First-principles data

When RbLi2AcBi2 in #12 is calculated with r²SCAN, the volume per atom is 33.8 Å³/atom.
We ran HISS on a SrAu3Si2(100) slab in #12 (21.9 Å film) and found that its theoretical energy band gap is 0.00 eV.
We ran LDA on wolframite-type MgWO4 and found that its theoretical maximum gap around the Fermi energy is 3.313 eV and its theoretical energy gap between occupied and unoccupied states is 3.313 eV. In the lab, it shows a band gap of 4.06 eV (wolframite, direct, optical absorption).
When the (11-20) surface of RuRh2 in P-3m1 (6.7 Å film) is calculated with optB86b-vdW, the work function φ is 4.66 eV.